* dissociation step *IrCl(CO)3 → *IrCl(CO)2 + *CO on O/Ir(111) with 7.8 O atoms per nm² already on the surface, 1.03 nm² cell: rev-vdW-DF2 (remark: this method missed its lab check on clean surfaces' barriers; the layer rearranges into a higher form than its reference, and a lower one may exist) activation barrier from the adsorbed reactant 0.38 eV, energy of the transition state relative to the gas-phase reactant -1.58 eV, energy of the transition state less that on the clean surface, both relative to the gas 1.73 eV
* the reaction SiCl4* → SiCl3* + Cl* on Co/Si-terminated CoSi(100) precovered with 20.5 Co per nm², 1.17 nm² cell: rev-vdW-DF2 (remark: this method missed its lab check on clean surfaces' barriers; further bonds break past the saddle) activation barrier from the adsorbed reactant 0.28 eV, energy of the transition state relative to the gas-phase reactant -0.33 eV, energy of the transition state less that on the clean surface, both relative to the gas -0.23 eV
* the reaction CHOH* → CH* + OH* on Al-terminated NiAl(100): r2SCAN+rVV10//rev-vdW-DF2 (remark: the same calculation in rev-vdW-DF2 missed its lab check) activation barrier from the adsorbed reactant 0.03 eV
* SiH2I2* → SiHI2* + H* on Si-terminated PtSi(011) (b < a < c) with 6.3 I nm⁻² preadsorbed, 1.58 nm² cell: RPBE//rev-vdW-DF2 (remark: the surface itself rearranges; the reactant is unbound in this method, so this means little) activation barrier from the adsorbed reactant 3.21 eV
* reaction MoH2Cp2* → MoH2(cyclo[CCHCHCHCH])(Cp)* + H* on Mo(321) precovered with 6.6 CO per nm², 1.67 nm² cell: rev-vdW-DF2 (remark: this method missed its lab check on clean surfaces' barriers; an adsorbate's ring lies on the surface, and has nearly left its metal; the barrier may be too low, as DFT didn't follow the whole path; DFT didn't follow the whole path) activation barrier from the adsorbed reactant 0.46 eV
* the reaction CHNH2* → NH2* + CH* on Al/Cu-terminated θ-CuAl2(101): RPBE//rev-vdW-DF2 activation barrier from the adsorbed reactant 1.08 eV
* MoF5* → MoF4* + F* on H-precovered, Si-terminated Mo3Si(110) (14.8 H/nm²), 1.35 nm² cell: rev-vdW-DF2 (remark: this method missed its lab check on clean surfaces' barriers; the layer rearranges into a higher form than its reference, and a lower one may exist; it may split as it lands; further bonds break past the saddle) activation barrier from the adsorbed reactant 0.41 eV
* reaction Rh(EtCp)(chd)* → Rh(cyclo[CH2CHCHCHCHCH])(EtCp)* + H* on Rh(211) precovered with 7.9 NH per nm², 1.78 nm² cell, chd: 1,3-cyclohexadiene: RPBE//rev-vdW-DF2 (remark: the reactant is unbound in this method, so this means little) activation barrier from the adsorbed reactant 1.42 eV
* the reaction AlClF* → AlF* + Cl* on Al/Ru-terminated RuAl(110): rev-vdW-DF2 (remark: this method missed its lab check) activation barrier from the adsorbed reactant 0.13 eV
* dissociation of SiH2I2* into SiH2I* and I* on the Si-terminated TaSi2(10-12) surface precovered with 11.8 Si atoms/nm², 1.53 nm² cell: RPBE//rev-vdW-DF2 (remark: the reactant is unbound in this method, so this means little) activation barrier from the adsorbed reactant 0.66 eV
* reaction cod* → cyclo[CH2CH2CHCHCH2CHCHCH]* + H* on Al/Cu-terminated η2-CuAl(001) (axes b < c < a), cod: 1,5-cyclooctadiene: optB88-vdW//rev-vdW-DF2 (remark: the same calculation in rev-vdW-DF2 missed its lab check) activation barrier from the adsorbed reactant 0.94 eV, energy of the transition state relative to the gas-phase reactant -0.59 eV
* the reaction CH3CH2I* → CH3CHI* + H* on Ru(0001) precovered with 11.8 F per nm², 1.02 nm² cell: rev-vdW-DF2 (remark: this method missed its lab check on clean surfaces' barriers; the barrier may be far too high, as the path may not begin at the reactant's lowest pose) activation barrier from the adsorbed reactant 1.80 eV, reverse activation barrier from the separately adsorbed products 0.34 eV, energy of the transition state relative to the gas-phase reactant 0.43 eV
* surface reaction SiH2I2_ad → SiHI2_ad + H_ad on Si-terminated MoSi2(112) (tetragonal phase) in the presence of 8.1 coadsorbed Cl per nm², 1.24 nm² cell: RPBE//rev-vdW-DF2 (remark: the surface itself rearranges; the layer has a lower arrangement that the search missed; the layer rearranges into a higher form than its reference, and a lower one may exist; may include a further rebuilding of the surface; the reactant is unbound in this method, so this means little) activation barrier from the adsorbed reactant 3.04 eV
* the reaction SiF3CH3* → CH3* + SiF3* on Si/Ti-terminated C54-TiSi2(131) (axes a < b < c): r2SCAN+rVV10//rev-vdW-DF2 (remark: the same calculation in rev-vdW-DF2 missed its lab check; DFT didn't follow the whole path) activation barrier from the adsorbed reactant 1.08 eV, energy of the transition state relative to the gas-phase reactant 0.18 eV
* the reaction SiCl2CH3* → CH3* + SiCl2* on Ni/Si-terminated NiSi(010) (axes b < a < c): RPBE//rev-vdW-DF2 activation barrier from the adsorbed reactant 1.06 eV
* dissociation of adsorbed SiH2I2 into SiH2I* and I* on Si-terminated CoSi2(111) bearing 1.8 PF3 per nm², 1.12 nm² cell: r2SCAN+rVV10//rev-vdW-DF2 (remark: the same calculation in rev-vdW-DF2 missed its lab check on clean surfaces' barriers) activation barrier from the adsorbed reactant 0.60 eV, reverse activation barrier from the separately adsorbed products 2.02 eV, energy of the transition state less that on the clean surface, both relative to the gas 0.23 eV
* the reaction CH2CH* → CH2* + CH* on Hf/N-terminated HfN(100): RPBE//rev-vdW-DF2 activation barrier from the adsorbed reactant 2.11 eV
* the reaction Al(CH3CH(CH2)CH3)F* → AlF* + CH3CH(CH2)CH3* on Al-terminated D023-ZrAl3(110): RPBE//rev-vdW-DF2 activation barrier from the adsorbed reactant 0.59 eV
* the reaction SiHBr2* → SiBr2* + H* on Si-terminated HfSi(210) (axes b < c < a): optB88-vdW//rev-vdW-DF2 (remark: the same calculation in rev-vdW-DF2 missed its lab check) activation barrier from the adsorbed reactant 0.97 eV
* dissociation of adsorbed SiH3Cl into SiH3* and Cl* on Si-terminated NbSi2(10-12) bearing 7.8 CH3O per nm², 1.53 nm² cell: RPBE//rev-vdW-DF2 (remark: the surface itself rearranges; an adsorbed state may be short-lived; it may split as it lands; the saddle has no imaginary mode on a rigid slab; the layer rearranges into a higher form than its reference, and a lower one may exist; the barrier may be too low, as DFT didn't follow the whole path; the reactant is unbound in this method, so this means little) activation barrier from the adsorbed reactant 2.94 eV
* surface reaction WOCl4_ad → WCl4_ad + O_ad on Si-terminated WSi2(112) (tetragonal phase) in the presence of 6.4 coadsorbed Cl per nm², 1.24 nm² cell: RPBE//rev-vdW-DF2 (remark: the surface itself rearranges; the layer has a lower arrangement that the search missed; the saddle has no imaginary mode on a rigid slab; the layer rearranges into a higher form than its reference, and a lower one may exist; may include a further rebuilding of the surface; DFT didn't follow the whole path; the saddle is mainly another motion than the bond's breaking; the reactant is unbound in this method, so this means little) activation barrier from the adsorbed reactant 2.74 eV
* dissociation of adsorbed AlCl3 into adsorbed AlCl2 and Cl on PF3-precovered Al/Co-terminated CoAl(110) (3.3 PF3/nm²), 0.91 nm² cell: optB88-vdW//rev-vdW-DF2 (remark: the same calculation in rev-vdW-DF2 missed its lab check on clean surfaces' barriers; further bonds break past the saddle) activation barrier from the adsorbed reactant 0.39 eV, energy of the transition state relative to the gas-phase reactant -1.53 eV, energy of the transition state less that on the clean surface, both relative to the gas -0.01 eV